First-principles data

amorphous In-Ga-O with In:Ga = 1:1, Ga atom (bonded to 4 O; to 5 O without the defect; 2.31 Å from the defect) at an O vacancy holding one H (charge +1; as H on metal; the missing O was bonded to 3 Ga; nearest metals Ga at 1.7 Å, Ga at 2.0 Å, Ga at 2.3 Å, Ga at 3.3 Å and In at 3.5 Å)
functional: DFT-r2SCAN
remark: not checked against measurements; a learned potential made the glass; without the cell's charged background, about 0.2 eV higher per unit of positive charge; with the core hole its sign may differ
initial-state chemical shift of the Ga 1s binding energy from its mean in the defect-free film: 0.10 eV
defect-induced initial-state shift in the Ga 1s binding energy of the same atom: 0.12 eV

amorphous Ga2O3, Ga atom (bonded to 4 O; 3.31 Å from the defect) at an O vacancy holding one H (charge +1; as H on metal; the missing O was bonded to 3 Ga; nearest metals Ga at 1.7 Å, Ga at 2.1 Å, Ga at 2.3 Å, Ga at 3.3 Å and Ga at 3.3 Å)
functional: DFT-r2SCAN
remark: not checked against measurements; a learned potential made the glass; without the cell's charged background, about 0.2 eV higher per unit of positive charge; with the core hole its sign may differ
initial-state chemical shift of the Ga 1s binding energy from its mean in the defect-free film: -0.03 eV
defect-induced initial-state shift in the Ga 1s binding energy of the same atom: 0.21 eV

amorphous Ga-Zn-O with Ga:Zn = 1:2, Ga atom (bonded to 4 O; 2.90 Å from the defect) at an O vacancy holding two H (charge +2; as one H on metal and a hydroxyl; the missing O was bonded to 2 Ga and 1 Zn; nearest metals Ga at 1.9 Å, Ga at 1.9 Å, Ga at 2.9 Å, Zn at 3.0 Å and Zn at 3.3 Å)
functional: DFT-r2SCAN
remark: not checked against measurements; a learned potential made the glass; without the cell's charged background, about 0.2 eV higher per unit of positive charge; with the core hole its sign may differ
initial-state chemical shift of the Ga 1s binding energy from its mean in the defect-free film: 0.86 eV
defect-induced initial-state shift in the Ga 1s binding energy of the same atom: 0.51 eV

amorphous InGaZnO_x (In/Ga/Zn molar ratio 3/2/1), Ga atom (neighbours O at 1.84, 1.85 and 1.89 Å; H at 1.53 Å; nearest metal In at 3.00 Å; 1.53 Å from the defect) at interstitial H (charge -1; as H on metal; nearest metals Ga at 1.5 Å, In at 2.3 Å, Ga at 3.4 Å, Ga at 3.7 Å and Zn at 3.8 Å)
functional: DFT-r2SCAN
remark: not checked against measurements; a learned potential made the glass; usually not the lowest form at this charge; includes a lasting rearrangement of the glass; without the cell's charged background, about 0.2 eV higher per unit of positive charge; with the core hole its sign may differ
initial-state chemical shift of the Ga 1s binding energy from its mean in the defect-free film: 0.20 eV
defect-induced initial-state shift in the Ga 1s binding energy of the same atom: -0.05 eV